Simulation summary

With PBEsol, we obtain for the (110) surface of TiNi2Cu in P4/mmm, no. 123 (4.3 Å thick film) a density of states within about 0.2 eV of the Fermi level of 0.567 states/eV per atom.
Calculations on the (001) surface of SrZnGa2 in Cmcm, no. 63 (10.1 Å thick film) with r2SCAN+D3(BJ) yield a density of states within about 0.2 eV of the Fermi level of 0.622 states/eV per atom.
Calculations on the (110) surface of VNiGa in I4mm (7.5 Å film) with LDA yield a density of states within about 0.2 eV of the Fermi level of 0.972 states/eV per atom.
Calculations on the (100) surface of NiBi in Cmcm, no. 63 (3.7 Å thick film) with HSE06 (remark: doubtful) yield a density of states within about 0.2 eV of the Fermi level of 0.352 states/eV per atom.